[r²SCAN] Ti2Ba3O7(010) in Fmm2, #42, BaO-terminated, with TiO2 beneath, from the bulk band edges: ionization energy = 3.4 eV
[HSE06] Pr3SbO7(201) in Cmcm, #63, terminated by O (out of PrO2), with O (out of PrO2), PrSbO (out of PrSbO2) and PrO2 beneath, from the bulk band edges (remark: 4f levels left out): ionization energy = 7.5 eV
[HSE06] Ca2ZrSi4O12 in P21/m, (001) surface, ending in 2 O over 2 Zr, from the bulk band edges: ionization energy = 8.4 eV
[r²SCAN+rVV10] VAg3Se2S2(010) in Cmm2, #35, terminated by half a plane of Ag, with S beneath, from the bulk band edges: ionization energy = 6.4 eV
[r²SCAN] BiYO4(021) in C2/c, #15, terminated by half a plane of O, with O, half a plane of O and O beneath, from the bulk band edges: ionization energy = 6.6 eV
[r²SCAN] AlCuTeS(11-1) in Cc, #9, Cu-terminated, with S and Cu beneath, from the bulk band edges: ionization energy = 5.2 eV
[r²SCAN] SrGe2B2O8 in Pnma, (101) surface, ending in 2 O over Sr, from the bulk band edges: ionization energy = 7.1 eV
[HSE06] AuSrBaAs(110) in F-43m, #216, AuSrBaAs-terminated, with AuSrBaAs beneath, from the bulk band edges: ionization energy = 3.2 eV
[r²SCAN] CaBa2O2F2(101) in I4/mmm, #139, terminated by half a plane of CaO, with F beneath, from the bulk band edges: ionization energy = 3.7 eV
[HSE06] Sn2Se3S(100) in P-1, #2, terminated by 3 Se, with S beneath, from the bulk band edges: ionization energy = 6.6 eV
[r²SCAN+U] VSrF6(10-1) in P-1, #2, F-terminated, with F and F beneath, from the bulk band edges: ionization energy = 7.3 eV
[HSE06] ZnCu2SiTeS3(11-1) in Cm, #8, terminated by half a plane of Zn, with S beneath, from the bulk band edges: ionization energy = 5.6 eV